Computed values

We ran HSE06 + transition-state theory with r2SCAN prefactors on V_O in a-InGaZnO₄ (sample-averaged value) (remark: a learned potential made the glass; not checked against measurements) and found that its Ea(D) of the defect (q = +2, 100–400 °C) is 1.38 eV.
We ran HISS + transition-state theory with r2SCAN prefactors on oxygen vacancy (V_O) in amorphous indium gallium oxide with In:Ga = 3:1 (sample-averaged value) (remark: a learned potential made the glass; not checked against measurements) and found that its Ea(D) of the defect (q = +2, 100–400 °C) is 1.62 eV.
We ran r2SCAN + transition-state theory on interstitial H in a non-crystalline In-Ga-Zn mixed oxide (In:Ga:Zn = 1:3:2 by moles of metal) (168-atom supercell, sample 3) (remark: a learned potential made the glass; the activation energy is too high, to judge by measurements) and found that its Ea(D) of the defect (q = +1, 100–400 °C) is 1.63 eV and its log10 of the diffusion pre-exponential factor D0 in cm²/s, charge state +1, 100 to 400 °C is -1.5.
When interstitial H in amorphous In-Ga-Zn oxide (In:Ga:Zn = 2:1:1) (171-atom sample no. 3) is calculated with HSE06 + transition-state theory with r2SCAN prefactors (remark: a learned potential made the glass; the activation energy is too high, to judge by measurements), the Ea(D) of the defect (q = +1, 100–400 °C) is 1.45 eV and the log10 of the diffusion pre-exponential factor D0 in cm²/s, charge state +1, 100 to 400 °C is -0.1.
When interstitial H in amorphous In-Ga-Zn oxide (In:Ga:Zn = 1:3:6) (154-atom sample no. 8) is calculated with HISS + transition-state theory with r2SCAN prefactors (remark: a learned potential made the glass; the activation energy is too high, to judge by measurements), the Ea(D) of the defect (q = +1, 100–400 °C) is 1.29 eV and the log10 of the diffusion pre-exponential factor D0 in cm²/s, charge state +1, 100 to 400 °C is -1.0.